Compound & Symmetry & Functional & Compression modulus [GPa] \\
\hline
WTiO$_{5}$ & Pmn2$_{1}$ & PET-OMat-S (machine-learned potential) & 158 \\
Al4AsP3 & P-43m & DFT (LDA) & 84 \\
ordered SnS$_{0.25}$Se$_{1.75}$ & Pm & PET-OMAD-S+D3(BJ) (machine-learned potential) & 46 \\
Sn$_{3}$CuAu$_{2}$ & P-31m & revPBE+D3(BJ) & 91 \\
zinc-blende Si$_{0.5}$Ge$_{0.5}$ & - & GFN1-xTB (tight binding) & 76 \\
BiSbSeTe2 & R3m & PET-OMat-S+D3(BJ) (machine-learned potential) & 44 \\
Ti3Co3Ge2Si & P-62m & MACE-MPA-0 (machine-learned potential) & 182 \\
Ga$_{2}$InAl$_{3}$Se$_{4}$S$_{2}$ & Cm & PET-OMat-S+D3(BJ) (machine-learned potential) & 30 \\